First-principles data

With HSE03, we obtain for Al1 Cu2 Nb1 (P6$_3$/mmc) a calculated VBM–CBM gap of 0.00 eV.

With DFT-PBEsol, we obtain for Ni6 Pd1 Pt2 Ru3 (Pmm2) (on the lattice of Fe3Pt2PdNi6) a calculated VBM–CBM gap of 0.00 eV.

With GW (G₀W₀@r2SCAN), we obtain for Au1 Br2 Li1 (R$\bar{3}$m) a calculated VBM–CBM gap of 5.00 eV.

With SCAN, we obtain for Ge1 Pd1 Pt1 (P6$_3$mc) (+2.4% biaxial strain in the (0001) plane, other dimensions held) a calculated VBM–CBM gap of 0.00 eV.

With evGW0@r2SCAN, we obtain for HfSi5N8 (I-4) (+2% biaxial strain in the (001) plane) a calculated VBM–CBM gap of 5.00 eV.

Calculations on Co1 Pt1 Si2 (Pmc2$_1$) with vdW-DF-C09 yield a calculated VBM–CBM gap of 0.00 eV.

Calculations on Cd4 S5 Zn1 (I$\bar{4}$m2) with DFT-PBEsol yield a calculated VBM–CBM gap of 1.12 eV.

With DFT-HSE06, we obtain for Hf2TaV3C4 (P-3m1) (on the lattice of Ti2TaV3C4) a calculated VBM–CBM gap of 0.00 eV.

Calculations on Zr7C3N4 (R-3m) with DFT-PBEsol yield a calculated VBM–CBM gap of 0.00 eV.

Calculations on Au1 P2 Pb4 (C2/m) with DFT-HSE06 yield a calculated VBM–CBM gap of 0.00 eV.

With DD-RSH-CAM, we obtain for argyrodite Li$_6$PO$_5$Br a calculated VBM–CBM gap of 9.01 eV.

Calculations on Ag2 K2 S4 Ti1 (P1) with DFT-PBEsol yield a calculated VBM–CBM gap of 0.22 eV.

Calculations on Br1 Co1 La1 Nb2 O7 (P4/mmm) (+0.75% biaxial strain in the (001) plane) with r2SCAN+SOC yield a calculated VBM–CBM gap of 0.00 eV.

With HSEsol, we obtain for Zr2PdAg3Al2 (P3m1) a calculated VBM–CBM gap of 0.00 eV.

Calculations on Ag1 Ca1 Pd1 Sn2 (F222) (I-4m2 order) with optB88-vdW yield a calculated VBM–CBM gap of 0.00 eV.

Calculations on As2 Au5 Sn1 (Immm) with optB86b-vdW yield a calculated VBM–CBM gap of 0.00 eV.